InGaZnO4 (R3m) with Ti on 25% of the Ga sites (3.1×10²¹ cm⁻³), crystal with Ga and Zn in separate layers, periodic array of neutral dopants, at the undoped r2SCAN lattice, site symmetry 3m / DFT-r2SCAN (remark: not checked against measurements) / average Ti nearest-neighbor distance: 1.922 Å / length of the shortest bond to titanium: 1.885 Å / maximum nearest-neighbour distance of Ti: 1.994 Å / Ti offset from the regular lattice position: 0.00 Å / magnetic moment per impurity atom: 0.31 μ_B / average first-shell distance around the replaced atom in the undoped lattice: 1.932 Å
gaseous HfCl4(SMe2), name: tetrachloro(dimethyl sulfide)hafnium / ωB97X-D3(BJ) / widest angle at hafnium between Hf–Cl and Hf–S bonds: 176 deg
the gas-phase dissociation Zr(CH2SiMe3)Cl3 → Zr(CH2SiMe3)Cl2 + Cl / ωB97M-V//ωB97X-D3(BJ) (remark: not checked against measurements) / ΔE_diss(0 K): 5.11 eV
gaseous Si2H3, name: disilenyl radical / ωB97M-V//ωB97X-D3(BJ) / IP_ad: 7.32 eV / adiabatic EA: 2.08 eV
an extra Cu atom in amorphous ZrB2, relaxed from the largest voids, mean over sites / PBEsol on r2SCAN geometries (remark: the same calculation in r2SCAN missed its lab check; a learned potential made the glass; single hops understate the barrier to diffusion) / min E_m (single hop): 2.03 eV / solution energy at the easiest hop's saddle against bulk Cu: 1.95 eV
gaseous ScO(OH), name: hydroxooxoscandium / ωB97X-D3(BJ) / zero-point energy correction: 0.416 eV
rock salt-type ZnO:Ca (33.3% of cations), 0 GPa, Zn32Ca16O48 quasirandom supercell, single configuration / r2SCAN+rVV10 / mean net Bader charge of Zn: 1.29 e / mean net Bader charge of Ca: 1.52 e / mean net Bader charge of O: -1.37 e
3C-SiC, Ru on the Si site (Ru(Si)), Δμ_i = 0 for all elements, relative to the elemental phases / DFT-HSE06 (remark: a hybrid suits this metal reservoir poorly; not checked against measurements) / formation energy for E_F in the middle of the band gap: 3.77 eV / favoured charge state with the Fermi energy at the middle of the band gap: 0.00 e / formation energy at the VBM for charge state +2: 2.93 eV / formation energy at the VBM for charge state +1: 2.96 eV / formation energy at the VBM for charge state 0: 3.77 eV
Ru(0001)/TiN(111)/Ru(0001) junction with an 11-atomic-plane, N-terminated rock-salt TiN spacer between hcp Ru electrodes, bottom-to-top order, 9:7:9 commensurate interface supercell (surface cells per layer), max. strain 1.6%, layer-to-layer twist of close-packed rows 19°, then 19° / DFT-r2SCAN (remark: an idealized interface) / interlayer spacing between the lower Ru and the TiN: 1.77 Å / minimum Ru-N distance at the interface between the lower Ru and the TiN: 2.00 Å / minimum Ru-Ti distance at the interface between the lower Ru and the TiN: 2.83 Å
diamond cubic Si, divacancy (V2) (v(Si)–v(Si)), charge +1, spin 1/2, about C2h symmetry, nucleus: Si with 4 Si at 2.34 to 2.38 Å, 3.86 Å from the atom with the most spin, mean of 4 alike / DFT-HSE06 (remark: the ground state is unsure; not the lowest state that a search found; the isotropic part lacks core polarization) / ²⁹Si HFC A_xx (principal value of smallest magnitude): -16.5 MHz / median-magnitude eigenvalue of A(²⁹Si): -17.0 MHz / ²⁹Si HF tensor principal value A_ii (largest in magnitude): -21.5 MHz
GaSb (space group F-43m), B substituting for Ga at the (110) antiphase boundary, net charge 0 e / r2SCAN (VASP) / Bader charge of B at the site nearest the fault plane: -0.4 e / distance from B on the site closest to the fault plane to its nearest Ga neighbor: 2.155 Å / off-center displacement of B at the site closest to the fault plane: 0.09 Å / Q_Bader(B), far from the fault: -0.3 e / shortest B–Sb bond length far from the fault: 2.363 Å / off-site shift Δr(B) at a site remote from the fault: 0.01 Å
hydroxylated α-Al2O3(0001) termination with 15.3 μ-OH/nm², C atom (in C4H12NSi; bonded to 2 H, N and C; one of 2 alike) of the adsorbed product of the step O-H* + SiH2(NEt2)2 → O-SiH2(NEt2)* + HNEt2, adsorbate coverage of 0.73 per nm² / r2SCAN+rVV10 (remark: the product may have lower forms) / shortest C–H bond length: 1.09 Å / longest C–H bond: 1.10 Å / interatomic distance between bonded C and N atoms: 1.47 Å / carbon–carbon bond length: 1.52 Å / height above the topmost non-hydrogen atom of the adsorbate-free surface: 3.1 Å
B4 ZnO, interstitial N (N(i)), charge +1, spin 1, about Cs symmetry, nucleus: N with 1 O at 1.25 Å and 2 Zn at 2.07 Å, part of the defect and with the most spin / DD-PBE0 on HSE06 geometries / isotropic part of the nitrogen-14 hyperfine tensor: 17.8 MHz / b(¹⁴N) in A∥ = a + 2b: -16.9 MHz / quadrupolar coupling constant C_Q for nitrogen-14: 1.90 MHz / spin-up minus spin-down electron count in the atom's Voronoi cell: 1.153 electrons
Si substituting for Ni at the Σ3 (112)[1-10] symmetric tilt grain boundary in NiAl with the CsCl structure, substitutional at a Ni site 1.3 Å from the GB plane, one solute per 0.80 nm² / DFT-r2SCAN (remark: not checked against measurements) / energy change on moving the solute from a substitutional site in bulk NiAl to the segregation site: -0.60 eV
gas-phase dissociation SnMe3I → SnMe3 + I / r2SCAN-D4//ωB97X-D3(BJ) (remark: not checked against measurements) / ΔE_diss(0 K): 3.01 eV
amorphous SiO2 with 4.1 OH/nm², gain peak (mostly the antisymmetric deformation of CH3 bonded to C) in the infrared difference spectrum (after less before, reacting groups only, field normal to the surface, 20 cm-1 line width) of the step O-H* + Si(nPr)(OMe)3 → O-Si(nPr)(OMe)2* + MeOH, supercell cross-section 1.5 nm² / r2SCAN+rVV10 (remark: not checked against measurements; one small patch, and a learned potential made the glass; the product may have lower forms) / IR intensity increase ΔI per cell, as one line of the same peak height: 9.6 km/mol
clean Cu(111) surface, reaction [C4H9S]* + Hf(OiPr)4 → OiPr* + [C4H9S]Hf(OiPr)3* (Hf(OiPr)4 = tetraisopropoxohafnium) at a full inhibitor layer of butanethiol (bound by BuSH → C4H9S* + ½ H2; 6.1 per nm²), simulation cell cross-section 1.48 nm² / r2SCAN+rVV10 (remark: not checked against measurements; a product has no bond to the surface, and might desorb; a surface atom is drawn up, over an unknown barrier; the separated products may be too high) / energy of the separated products relative to the separated reactants: 4.90 eV
HCl adsorbed on the fluorinated m-HfO2(-111) surface with a surface F density of 18.3 nm⁻², non-dissociative adsorption, θ = 0.76 nm⁻² / r2SCAN+rVV10 (remark: the surface is metastable, as it has a lower form; a bond of the surface opens) / closest bonding distance of adsorbate Cl to surface Hf: 3.02 Å / closest H···F hydrogen-bonding contact, adsorbate Cl-H as donor: 1.72 Å / largest change in Cl–H bond distance upon adsorption: 0.024 Å
Hf0.5Zr0.5O2 in the polar orthorhombic Pca2_1 structure with Nb replacing 12.5% of the cations and 3.12% of the cation sites left empty for charge compensation, cell and ions relaxed to zero stress, single Zr14Hf13Nb4O64 SQS cell, single-domain state, 1 along the long axis, 3 along P measured from the fluorite phase / DFT-r2SCAN (remark: not checked against measurements) / elastic tensor component C44: 79 GPa / elastic tensor component C55: 76 GPa / elastic tensor component C66: 115 GPa
Ru(0001) + (2×2)-O_hcp at θ = 1/4, MoO2Cl2 adsorbed, simulation cell cross-section 1.01 nm² / r2SCAN+rVV10 / d(Mo_ads–O_surf), shortest: 2.01 Å / d(Mo_ads–Ru_surf), shortest: 2.77 Å / d(Cl_ads–Ru_surf), shortest: 2.43 Å / maximum Mo-O bond elongation upon adsorption: 14 % / net Bader charge on the adsorbed molecule: -0.50 e
gas-phase reaction between WO2Cl2 and HCl yielding the addition product WO(OH)Cl3 / ωB97X-D3(BJ) / ΔS‡ (298 K, 1 bar, singlet path, vs. separated reactants): -145.3 J/(mol K) / zero-point energy correction to the activation enthalpy from separated reactants (singlet pathway): 0.1 kJ mol⁻¹
orthorhombic Pca2_1 HfO2:Ca (3.12% of cation sites) with compensating vacancies on 1.56% and additional uncompensated vacancies on 1.56% of the O sites, zero stress, single Hf31CaO62 SQS cell, homogeneous polarization switching with polar and spacer layers interchanged / r2SCAN+rVV10 (remark: this method missed its lab check; real films switch at far lower fields) / forward-switching intrinsic E_c, from the steepest gradient of the energy–polarization path: 15.4 MV/cm / backward intrinsic coercive field (maximum-slope estimate from the switching path): 11.8 MV/cm
Sr10Al4Si6O (space group Immm), r2SCAN-relaxed structure, a < b < c / r2SCAN + Boltzmann transport with a constant relaxation time (remark: this method missed its lab check on Hall coefficients for a constant mean free path; the mean Hall coefficient's sign depends on the scattering that is assumed; so anisotropic that a polycrystal's value can lie far from the mean; numerically unsure, as it hardly conducts in one direction) / low-field Hall coefficient R_0 for H ∥ a at T = 295 K: -146 ×10⁻¹⁰ m³/C / ordinary Hall coefficient for B ∥ b and ω_cτ ≪ 1 at 295 K (R_H < 0 for electrons): -43.8 ×10⁻¹⁰ m³/C / ordinary Hall coefficient R_0 in the low-field limit (T = 295 K, H ∥ c, negative for electrons): -2.12 ×10⁻¹⁰ m³/C / ordinary Hall coefficient R_0 in the weak-field limit at 295 K, averaged over directions (negative for electron-like carriers): -63.8 ×10⁻¹⁰ m³/C
zinc-blende GaAs, S on the As site (S(As)), q = +1, n_def = 1 × 10²⁰ cm⁻³, no scattering by free carriers / r2SCAN + T-matrix and Boltzmann transport (remark: this method missed its lab check on dopants that give free carriers; the defect's scattering is probably a little low) / LTC at 300 K with a 20 nm boundary MFP: 6.58 W m-1 K-1 / LTC at 300 K with a 100 nm boundary MFP: 14.4 W m-1 K-1 / LTC at 300 K with a 1000 nm boundary MFP: 26.3 W m-1 K-1
gas-phase DEA reaction InF2I + e⁻ → InFI⁻ + F / PBE0-D3(BJ)//ωB97X-D3(BJ) (remark: not checked against measurements) / thermochemical threshold at 0 K: 1.10 eV
amorphous Si3N4 with surface densities of 4.3 NH2 and 4.3 NH per nm², MoF6 adsorbed on a full inhibitor layer of acetic acid (bound by AcOH + NH2* → C2H3O2* + NH3; 4.3 per nm²), less one molecule per cell,, simulation cell cross-section 1.16 nm² / transition-state theory on HSE06-D3(BJ)//r2SCAN+rVV10 (remark: not checked against measurements; one patch of a glass that a learned potential made; the slab has a lower form; with estimated vibrations) / Arrhenius parameter E_a of molecular desorption at 400 °C: 0.66 eV / log10(k_des/s⁻¹) for molecular desorption at 250 °C: 10.8 / log10(k_des/s⁻¹) for molecular desorption at 400 °C: 12.2 / log10(k_des/s⁻¹) for molecular desorption at 550 °C: 13.1
a-InGaZnO4 (low density, 5.53 g/cc), O atom (bonded to 2 Ga and 1 Zn; 3.38 Å from the defect) at an O vacancy holding one H (charge +1; as H on metal; the missing O was bonded to 1 Ga and 3 Zn; nearest metals Ga at 1.9 Å, Zn at 2.1 Å, Zn at 2.7 Å, Zn at 3.3 Å and Zn at 3.4 Å) / DFT-r2SCAN (remark: not checked against measurements; a learned potential made the glass; without the cell's charged background, about 0.2 eV higher per unit of positive charge; with the core hole its sign may differ) / initial-state O 1s binding energy relative to the average for oxygen in the defect-free film: 0.27 eV / O 1s binding energy shift without final-state effects, relative to the same atom in the absence of the defect: 0.14 eV
a-Na2Si2O5, reaction Si-O + H2O → Si-OH + H-O of one molecule with one Si-O bond, minimum from a search over such bonds / rev-vdW-DF2 on r2SCAN+rVV10 geometries (remark: the same calculation in r2SCAN+rVV10 missed its lab check on reaction energies; a learned potential made the glass; the search is unsure in glasses with a metal) / E(product) − E(empty glass) − E(free molecule): -1.21 eV
HCHO adsorbed at the Si-terminated (011) face of MnP-structured RhSi, with axes b < a < c / optB88-vdW//rev-vdW-DF2 (remark: the same calculation in rev-vdW-DF2 missed its lab check on binding energies) / Gibbs adsorption energy within the harmonic approximation at 200 °C and 10 Pa: -0.30 eV / Gibbs adsorption energy within the harmonic approximation at 300 °C and 10 Pa: -0.04 eV / Gibbs adsorption energy within the harmonic approximation at 400 °C and 10 Pa: 0.22 eV
CH3CHCH2* → CH3CHCH* + H* on the Si-terminated NbSi2(10-12) surface / harmonic transition-state theory on r2SCAN+rVV10//rev-vdW-DF2 (remark: the same calculation in rev-vdW-DF2 missed its lab check on barriers) / lg(k_fwd/s⁻¹) at 200 °C: 4.5 / lg(k_fwd/s⁻¹) at 300 °C: 6.1 / lg(k_fwd/s⁻¹) at 400 °C: 7.1 / log10 of the site-normalized backward rate constant in s⁻¹ at unit coverages, 300 °C: 2.6 / log10 of the reactive sticking coefficient at 300 °C: -1.1
bare (100) face of TiN, reaction WF6 → WF5* + F* at a full inhibitor layer of bis(dimethylamino)dimethylsilane (bound by SiMe2(NMe2)2 → SiC4H12N* + C2H6N*; 1.1 per nm²), less one molecule per cell,, 1.78 nm² surface unit cell, gas-phase pressure of 10 Pa / transition-state theory on r2SCAN+rVV10 (remark: not checked against measurements; its electronic state is in doubt; with estimated vibrations) / log10 of the net turnover frequency in s⁻¹ at 250 °C, neglecting competing reactions: 4.1 / log10 of the net turnover frequency in s⁻¹ at 400 °C, neglecting competing reactions: 4.1 / log10 of the net turnover frequency in s⁻¹ at 550 °C, neglecting competing reactions: 4.0
AlSb (space group F-43m), Sn on Al's site / DD-RSH-CAM / distance between Sn and its nearest neighbor Sb in the 0 charge state: 2.84 Å / displacement of Sn from the lattice site in charge state 0: 0.06 Å / distance between Sn and its nearest neighbor Sb in the -1 charge state: 2.83 Å / displacement of Sn from the lattice site in charge state -1: 1.67 Å